Task: estimate the GGA-PBEsol result for Ca₈Rh(1 1 1) (space group Fm-3m) (12.7 Å thick film).
Answer: surface energy per unit area 0.44 J m-2

Task: estimate the vdW-DF3-opt1 result for the (10-11) surface of Ag3Cu2 (space group R-3m) (12.0 Å film) (remark: doubtful: it includes the strain energy of another functional's geometry).
Answer: surface energy per unit area 1.24 J m-2

Q: What does HISS give for the (100) surface of V5W2Cr (space group I4/mmm) (6.3 Å film) (remark: doubtful: it includes the strain energy of another functional's geometry)?
A: The surface energy per unit area is 3.33 J m-2.

Task: estimate the BLYP result for Ti₂V₂Ir(1 1 0) (space group I4/mmm) (8.6 Å thick film) (remark: doubtful: it includes the strain energy of another functional's geometry).
Answer: surface energy per unit area 1.87 J m-2

Task: estimate the LAK result for the (110) surface of Ca2AuBi (space group Fm-3m) (5.3 Å film) (remark: doubtful: it includes the strain energy of another functional's geometry).
Answer: surface energy per unit area 0.45 J m-2

Task: estimate the HISS result for Cs₂HgSnTe₄(1 0 0) (space group I-42m) (4.5 Å thick film) (remark: doubtful: it includes the strain energy of another functional's geometry).
Answer: surface energy per unit area 0.17 J m-2

Q: What does HISS give for Pt₂Cu₃(0 0 1) (space group P4₂/m) (7.6 Å thick film) (remark: doubtful: it includes the strain energy of another functional's geometry)?
A: The surface energy per unit area is 1.75 J m-2.

Q: What does GGA-PBEsol give for Nb₃Se₄(0001) (space group P6₃/m) (5.1 Å thick film)?
A: The surface energy per unit area is 1.09 J m-2.

Task: estimate the LDA result for the (11-20) surface of Ba2Zn2SiSn (space group P-6m2) (9.0 Å film) (remark: doubtful: it includes the strain energy of another functional's geometry).
Answer: surface energy per unit area 0.92 J m-2

Q: What does GGA-PBEsol give for Rb₄PtAs₂(11-20) (space group R-3m) (8.7 Å thick film)?
A: The surface energy per unit area is 0.28 J m-2.

Task: estimate the LDA result for MgNi₂In(10-10) (space group P6₃/mmc) (7.4 Å thick film).
Answer: surface energy per unit area 2.21 J m-2

Q: What does r2SCAN+SOC give for RhZn(1 1 0) (space group Pm-3m) (10.5 Å thick film)?
A: The surface energy per unit area is 1.89 J m-2.

Task: estimate the LDA result for the (0 1 0) surface of sodium cyanamide (Na₂CN₂) (space group C2/m) (14.8 Å thick film) (remark: doubtful: it includes the strain energy of another functional's geometry).
Answer: surface energy per unit area 0.45 J m-2

Q: What does PET-OMat-S (machine-learned potential) give for TiMnSb(0 1 0) (space group Pnma) (7.6 Å thick film)?
A: The surface energy per unit area is 1.19 J m-2.

Q: What does r²SCAN give for HfZrTi₂As₂(1 0 0) (space group I4mm) (3.7 Å thick film)?
A: The surface energy per unit area is 2.00 J m-2.

Task: estimate the HSE result for the (11-20) surface of NiAs-type MgTe (space group P63/mmc) (10.5 Å film).
Answer: surface energy per unit area 0.45 J m-2